Calculated properties

At the r2SCAN+D3(BJ)-ATM level, Al$_3$Sc$_3$N$_2$O$_6$ (C2/m, No. 12) shows an electron band mass of 0.88 m_0.

According to TM, MgCd3STe3 (R3m) has an electron band mass of 0.14 m_0.

At the r2SCAN meta-GGA level, Sn$_2$ScLiO$_6$ (R3, No. 146) shows an electron band mass of 0.42 m_0.

According to SCAN, ZnCsP (P6$_3$/mmc, No. 194) has an electron band mass of 0.36 m_0.

According to AM05, AlInSi2O7 (C2) has an electron band mass of 0.43 m_0.

According to r2SCAN meta-GGA, Hg2Be3S5 (R3m) has an electron band mass of 0.23 m_0.

At the r2SCAN+D3(BJ)-ATM level, Ca$_4$P$_2$ClI (R$\bar{3}$m, No. 166) shows an electron band mass of 0.47 m_0.

At the TPSS level, BeRbP (P6$_3$/mmc, No. 194) shows an electron band mass of 0.35 m_0.

According to DFT (PBEsol), KLiPdCl6 (P312) (remark: doubtful) has an electron band mass of 5.97 m_0.

At the DFT-LDA level, Zn$_2$Ge$_2$P$_3$Sb (C2, No. 5) (remark: doubtful) shows an electron band mass of 0.08 m_0.

According to DFT (PBEsol), Fr2Li3Br5 (C2/m) has an electron band mass of 0.32 m_0.

At the DFT (PBEsol) level, Mg$_2$CaP$_2$ (P$\bar{3}$m1, No. 164) shows an electron band mass of 0.40 m_0.

According to rVV10, Mo4SSe5Te2 (Pm) (remark: doubtful) has an electron band mass of 0.64 m_0.

According to MVS, ScBaTe$_3$ (C2/m, No. 12) has an electron band mass of 0.56 m_0.

At the HSE06 hybrid DFT level, GaInB$_3$N$_5$ (Cm, No. 8) shows an electron band mass of 0.49 m_0.

At the r2SCAN+D4 level, Ca$_3$BPO$_3$ (P6$_3$/mmc, No. 194) shows an electron band mass of 0.93 m_0.

According to r2SCAN meta-GGA, Ba2Ga2O5 (Imma) has an electron band mass of 0.24 m_0.

According to DFT (PBEsol), BeZn2HgTe4 (P-42m) (remark: doubtful) has an electron band mass of 0.13 m_0.

At the TASK level, AgGaSe2O8 (C2/m) shows an electron band mass of 0.50 m_0.

According to HSE06 hybrid DFT, K4H4TeS3 (P1) has an electron band mass of 0.41 m_0.

According to MVS, BaAs (P$\bar{6}$m2, No. 187) has an electron band mass of 0.22 m_0.

According to DFT (PBEsol), In$_5$P$_3$S$_3$ (Pmm2, No. 25) has an electron band mass of 0.11 m_0.

According to r2SCAN meta-GGA, K$_2$TeBr$_4$I$_2$ (I4/m, No. 87) has an electron band mass of 0.63 m_0.

At the DFT (PBEsol) level, BiBaLi (P$\bar{6}$m2, No. 187) shows an electron band mass of 0.07 m_0.

According to r2SCAN meta-GGA, Na$_2$TeBr$_6$ (Fm$\bar{3}$m, No. 225) has an electron band mass of 0.37 m_0.

At the r2SCAN meta-GGA level, Sr2SbCl (R-3m) (remark: doubtful) shows an electron band mass of 0.43 m_0.

At the HSE06 hybrid DFT level, Sn$_2$HgPb$_2$S$_5$ (R$\bar{3}$m, No. 166) shows an electron band mass of 0.19 m_0.

At the HLE17 level, Cd$_5$S$_2$SeTe$_2$ (I$\bar{4}$m2, No. 119) shows an electron band mass of 0.15 m_0.

At the BEEF-vdW level, ZnCdMg$_2$Te$_4$ (Cm, No. 8) shows an electron band mass of 0.13 m_0.

At the MS1 level, Cs$_3$F$_2$Cl (P$\bar{3}$m1, No. 164) shows an electron band mass of 0.45 m_0.

At the WC level, AlInCaCl$_4$F$_2$ (C2, No. 5) shows an electron band mass of 0.68 m_0.

At the r2SCAN meta-GGA level, Lu$_4$Te$_3$SeS$_3$ (C2, No. 5) (remark: doubtful) shows an electron band mass of 0.37 m_0.